First-principles data

Crystal & Space group & System & Theory & Remark & Result \\
\hline
4H-SnS₂ & - & - & rev-vdW-DF2 & - & atomic volume 23.1 A^3/atom \\
Ca₄PdZn & P4/mmm & - & r2SCAN meta-GGA & - & atomic volume 29.2 A^3/atom \\
AgPdP & F4̄3m & - & HSE06 hybrid DFT & - & bulk modulus 122 GPa \\
In₂Al₅P₃As₄ & R3m & - & GFN1-xTB (tight binding) & - & atomic volume 22.8 A^3/atom \\
InZn₂ & R3̄m & - & HSE06 hybrid DFT & - & enthalpy of formation 0.18 eV atom⁻¹ \\
Ti₂AuC & R3m & - & rev-vdW-DF2 & - & electronic density of states near the Fermi level (within about 0.2 eV) 0.994 states/eV per atom; average v_F 1.716 10⁵ m/s \\
Pb₄ZnS₃Se₂ & I4mm & - & r2SCAN meta-GGA & doubtful & c 29.57 Å \\
Au2CuPd2Sn & R3m & on the lattice of Au2CuIn2Sn & r2SCAN meta-GGA & doubtful: a control may not isolate what it is meant to, or may not be quite as described & electronic density of states near the Fermi level (within about 0.2 eV) 0.424 states/eV per atom \\